crystal; case; method; remark; isotropic ⁶¹Ni hyperfine interaction [MHz]
diamond cubic Si; substitutional nickel impurity (NiSi), charge -2, spin 1, about C3v symmetry, nucleus: Ni with 4 Si at 2.25 to 2.26 Å, part of the defect and with the most spin; DD-PBE0 on HSE06 geometries; "transition-metal guests' couplings missed their lab check; much of the isotropic part may be the PAW potential's error; the orbital term is left out, and may be large"; 13.4